Compound, Space group, Functional, Remark, Elastic Debye temperature [K]
As2CsIn2ORb, Cm, DFT (PBEsol), -, 195.9
Hg3MgO2S2, C2, r2SCAN meta-GGA, -, 162.3
SrFe2NAs, Cmcm, DFT (PBEsol), -, 481.4
hafnium titanium carbide Hf3Ti2C5, Immm, DFT (PBEsol), -, 624.7
intermetallic Nb5Pt, P-1, DFT (PBEsol), -, 322.5
MgHgPb2S2Se2, P2/m, r2SCAN meta-GGA, -, 202.2
YZr5N6, C2/m, DFT (PBEsol), -, 678.3
PdCuIn4, P4/mmm, DFT (PBEsol), doubtful, 239.9
AlGaIn2N5Sc, Cm, r2SCAN meta-GGA, -, 492.4
intermetallic Mg2La4HgSn, Pmmm, DFT (PBEsol), -, 187.0
GeN2Sr, P21/c, DFT (PBEsol), -, 328.0
CaCs2S2Se2Zn2, C2/m, HSE06 hybrid DFT, -, 212.5
Ba2SrFeSn2O9, P3m1, MACE-MPA-0 (machine-learned potential), -, 435.2
Ti3Ta2C4, C2/m, DFT (PBEsol), -, 609.0
Zn3STe2, Cc, Stillinger-Weber (force field), -, 279.9
La4PSSe2, I4/mmm, SevenNet-l3i5 (machine-learned potential), -, 257.1
hafnium zirconium nitride HfZrN, P2/m, PET-OMAD-S (machine-learned potential), -, 375.1
AsPZr3, Cmcm, PET-OMat-S (machine-learned potential), -, 325.1
Mn3CrFe3Co4Si5, R3m, MACE-MPA-0 (machine-learned potential), -, 570.1
intermetallic PdPt2Pb7, Fmm2, PET-OMAD-S (machine-learned potential), -, 110.0
titanium vanadium nitride TiVN2, P4/mmm, r2SCAN meta-GGA, -, 890.7
intermetallic MgYCo2Cu2, Imm2, SevenNet-l3i5 (machine-learned potential), -, 351.7
WMo3P6As2, Cm, r2SCAN meta-GGA, -, 558.8
Ag3GeS4, Pmn21, DFT (PBEsol), -, 196.0